revPBE predicts that A-type Y2O3 (#164) has an electron band mass of 0.80 m_0.

r2SCAN meta-GGA gives ordered Ga0.5Al0.5P (#8) (remark: doubtful) an electron band mass of 0.35 m_0.